First-principles data

1. calcite lutetium orthoborate: r²SCAN+rVV10 magnetic moment per atom 0.0 μB/atom
2. orthorhombic Cs3(HF2)2I (space group Amm2, orthorhombic): DFT-r2SCAN magnetic moment per atom 0.0 μB/atom
3. trigonal BiSnTe (space group P3m1, trigonal): r²SCAN+rVV10 magnetic moment per atom 0.0 μB/atom
4. monoclinic CuBSeS (space group Cc, monoclinic): DFT-r2SCAN magnetic moment per atom 0.0 μB/atom
5. RaIr2 (space group Fd-3m): DFT-PBE magnetic moment per atom 0.0 μB/atom
6. orthorhombic dilithium metasilicate (space group Cmc2_1, orthorhombic): DFT-PBEsol magnetic moment per atom 0.0 μB/atom
7. orthorhombic ThZnAsN (space group Cmc2_1, orthorhombic): HSE06+D3 magnetic moment per atom 0.0 μB/atom
8. Ba2Zn (space group I4/mmm): r²SCAN+rVV10 magnetic moment per atom 0.0 μB/atom
9. MnBrF (space group Pmmn): r²SCAN+rVV10 magnetic moment per atom 0.0 μB/atom
10. tetragonal LaZrPtH (space group P4/nmm, tetragonal): DFT-r2SCAN magnetic moment per atom 0.0 μB/atom
11. BaSnI (space group P-3m1): vdW-DF-cx magnetic moment per atom 0.0 μB/atom
12. tetragonal Cs2Ni4As3P (space group P4mm, tetragonal): DFT-PBE magnetic moment per atom 0.0 μB/atom
13. orthorhombic Na7B3N3Cl7 (space group Pmm2, orthorhombic): DFT-r2SCAN magnetic moment per atom 0.0 μB/atom
14. LiPtAlSi (space group F-43m): DFT-r2SCAN magnetic moment per atom 0.0 μB/atom
15. monoclinic CuMgGaCl6 (space group Cc, monoclinic): DFT-r2SCAN magnetic moment per atom 0.0 μB/atom
16. hexagonal ThIr3B2 (space group P6/mmm, hexagonal): DFT-r2SCAN magnetic moment per atom 0.0 μB/atom
17. orthorhombic LaNiGeSi (space group Cmcm, orthorhombic): DFT (LDA) magnetic moment per atom 0.0 μB/atom
18. hexagonal AuInO2 (space group P6_3/mmc, hexagonal): DFT-r2SCAN magnetic moment per atom 0.0 μB/atom
19. tetragonal LiNiP (space group P4/nmm, tetragonal): r²SCAN+rVV10 magnetic moment per atom 0.0 μB/atom
20. NaAs4O6I (space group P6/mmm): optB86b-vdW magnetic moment per atom 0.0 μB/atom
21. SmPd2Au3 (space group R3m): DFT (LDA) (remark: 4f moments left out) magnetic moment per atom 0.0 μB/atom
22. monoclinic Gd2O2(OH)Cl (space group Pm, monoclinic): DFT-r2SCAN magnetic moment per atom 0.0 μB/atom
23. tetragonal LaOs2Si2 (space group I4/mmm, tetragonal): DFT-r2SCAN magnetic moment per atom 0.0 μB/atom
24. hexagonal hafnium disulphide (space group P6_3mc, hexagonal): vdW-DF-cx magnetic moment per atom 0.0 μB/atom
25. monoclinic Pb2OS (space group C2/m, monoclinic): r²SCAN+rVV10 magnetic moment per atom 0.0 μB/atom
26. NbSBr (space group R3m): DFT-r2SCAN magnetic moment per atom 0.0 μB/atom
27. monoclinic TaCo2Ni (space group C2/m, monoclinic): DFT-r2SCAN magnetic moment per atom 0.3 μB/atom
28. olivine-type sodium tetrachlorozincate: DFT-r2SCAN magnetic moment per atom 0.0 μB/atom
29. rhombohedral Pb2MgTeO6 (space group R-3, rhombohedral): DFT-r2SCAN magnetic moment per atom 0.0 μB/atom
30. Sr3Sc2O6 (space group I4/mmm): DFT-r2SCAN magnetic moment per atom 0.0 μB/atom
31. orthorhombic Sr2PdAg (space group Amm2, orthorhombic): DFT-r2SCAN magnetic moment per atom 0.0 μB/atom
32. orthorhombic LaRuB2 (space group Pnma, orthorhombic): DFT-PBE magnetic moment per atom 0.0 μB/atom